monoclinic HfO$_{2}$ [P2$_{1}$/c], Si$_\text{Hf}$-Si$_\text{Hf}$ associate, charge -1, spin 1/2, about C1 symmetry, nucleus: O with 3 Hf at 2.11 to 2.21 Å, 2.59 Å from the atom with the most spin by r2SCAN on HSE06 geometries (remark: this charge is never the stable one; in a test radical the isotropic part was over 25% off the all-electron value) -> ¹⁷O Fermi contact term -43.5 MHz, uniaxial hyperfine constant b of the oxygen-17 nucleus (A∥ = a + 2b) -6.72 MHz
alpha-Al2O3 [R-3c], Zn on Al's site next to interstitial Cu, charge +1, spin 1/2, about C1 symmetry, nucleus: O with 3 Al at 1.84 to 1.96 Å, 1 Cu at 2.09 Å and 1 Zn at 2.11 Å, 2.09 Å from the atom with the most spin by r2SCAN on HSE06 geometries (remark: in a test radical the isotropic part was over 25% off the all-electron value) -> ¹⁷O Fermi contact term 4.74 MHz, uniaxial hyperfine constant b of the oxygen-17 nucleus (A∥ = a + 2b) -0.53 MHz
anatase TiO2 [I41/amd], Al on Ti's site next to F on O's site, charge +1, spin 1/2, about C1 symmetry, nucleus: O with 3 Ti at 1.92 to 1.99 Å, 2.73 Å from the atom with the most spin by HSE06 (remark: a lower, rearranged state exists) -> ¹⁷O Fermi contact term -8.35 MHz, uniaxial hyperfine constant b of the oxygen-17 nucleus (A∥ = a + 2b) -6.13 MHz, electric quadrupole interaction constant eQV_zz/h of O-17 -1.17 MHz, η$_{EFG}$ 0.77, net spin within the atom's Voronoi cell 0.034 electrons, l = 0 projected spin population in the atom's PAW sphere 0.001 electrons
monoclinic ZrO2 [P21/c], Ir on Zr's site, charge +3, spin 2, about C1 symmetry, nucleus: O with 1 Ir at 1.86 Å and 2 Zr at 2.20 to 2.26 Å, 1.86 Å from the atom with the most spin by PBEsol on HSE06 geometries (remark: not a gapped ground state in this method) -> ¹⁷O Fermi contact term -3.19 MHz, uniaxial hyperfine constant b of the oxygen-17 nucleus (A∥ = a + 2b) 5.94 MHz, electric quadrupole interaction constant eQV_zz/h of O-17 -4.36 MHz, net spin within the atom's Voronoi cell 0.309 electrons
α-quartz SiO2 [P3221], S on O's site next to a vacancy of Si, charge +1, spin 1/2, about C1 symmetry, nucleus: O with 1 S at 1.57 Å and 1 Si at 1.66 Å, 1.57 Å from the atom with the most spin by HSE06 (remark: this charge is never the stable one) -> ¹⁷O Fermi contact term -0.97 MHz, uniaxial hyperfine constant b of the oxygen-17 nucleus (A∥ = a + 2b) -11.0 MHz, electric quadrupole interaction constant eQV_zz/h of O-17 -8.98 MHz, η$_{EFG}$ 0.33, net spin within the atom's Voronoi cell 0.059 electrons, p-orbital spin population in the atom's PAW sphere 0.039 electrons
monoclinic Ga$_{2}$O$_{3}$, F$_\text{O}$-Zn$_\text{Ga}$ associate, charge +1, spin 1/2, on the Ga site with 4 O at a mean 1.84 Å and the O site with 3 Ga at a mean 1.91 Å, about C1 symmetry, nucleus: O with 3 Ga at 1.88 to 2.04 Å, 2.39 Å from the atom with the most spin by r2SCAN on HSE06 geometries (remark: in a test radical the isotropic part was over 25% off the all-electron value) -> ¹⁷O Fermi contact term -62.3 MHz, uniaxial hyperfine constant b of the oxygen-17 nucleus (A∥ = a + 2b) -46.7 MHz
ordered Hf$_{0.5}$Zr$_{0.5}$O$_{2}$ [Pc], La$_\text{Zr}$-H$_\text{i}$ associate, polar orthorhombic phase, Hf and Zr in alternate (001) planes, charge -1, spin 1/2, about C1 symmetry, nucleus: O with 2 Hf at 2.13 to 2.19 Å and 2 Zr at 2.14 to 2.18 Å, 2.18 Å from the atom with the most spin by HSE06 (remark: this charge is never the stable one) -> ¹⁷O Fermi contact term -2.31 MHz, uniaxial hyperfine constant b of the oxygen-17 nucleus (A∥ = a + 2b) -6.45 MHz, electric quadrupole interaction constant eQV_zz/h of O-17 -0.93 MHz, η$_{EFG}$ 0.80, net spin within the atom's Voronoi cell 0.078 electrons, p-orbital spin population in the atom's PAW sphere 0.019 electrons